Computed values

We ran DFT-PBE on MgF2 (space group P42/mmc) and found that its density is 0.90 g/cm³, its energy above competing phases is 210 meV/atom and its cohesive energy is 4.58 eV/atom. Measurements on MgF2 (P42/mnm) find a cohesive energy of 4.91 eV per atom (heats of formation). Measurements on MgF2 (sellaite, P42/mnm) find a density of 3.177 g/cm³ (X-ray).

We ran r2SCAN+rVV10 on NaRu4P4 (space group #123) and found that its density is 6.26 g/cm³, its energy above competing phases is 64 meV/atom, its cohesive energy is 5.28 eV/atom and its states at Fermi level is 0.45 per eV per atom.